First-principles data

LaRh2NiGa4(10-10) surface [R-3m, No. 166], film thickness 6.0 Å by r2SCAN+rVV10 => density of states N(E) averaged over approximately EF ± 0.2 eV 0.691 states/eV per atom
InGaZnO4 [R3m, No. 160], Fe-on-Ga substitution (FeGa), 1 of 7 replaced by r2SCAN-L => total magnetization of the cell 3.002 μ_B, highest spin moment of any atom 2.628 μ_B
LaRhSi2 [Cmcm], (001) surface, 6.3 Å film by PBEsol => density of states N(E) averaged over approximately EF ± 0.2 eV 0.571 states/eV per atom
NbNiSi(001) surface [Pnma, No. 62], film thickness 10.5 Å by vdW-DF-cx (remark: doubtful: it includes the strain energy of another functional's geometry) => surface energy 3.18 J/m^2
SrAu3Sn2(001) surface [C2/m, No. 12], film thickness 13.2 Å by r2SCAN => computed bandgap energy 0.00 eV
MgCd5S6 [R3, No. 146], Sb-on-S substitution (SbS) (site 4 of 4), Sb doping level: 16.7% by PBEsol+D3(BJ) (remark: doubtful: the moment doesn't fit the electron count, so bands are partly filled on this k-mesh) => total magnetization of the cell 0.605 μ_B, highest spin moment of any atom 0.143 μ_B
Al3BP2As2 [R3m, No. 160], neutral As antisite on the P site (AsP) (site 1 of 2), 32-atom simulation cell, with respect to the elemental phases by TPSS (remark: doubtful: it includes the strain energy of another functional's geometry) => formation enthalpy 0.49 eV
Sr2CaMg3(110) surface [P4/mmm, No. 123], film thickness 5.7 Å by r2SCAN+rVV10 => density of states N(E) averaged over approximately EF ± 0.2 eV 0.927 states/eV per atom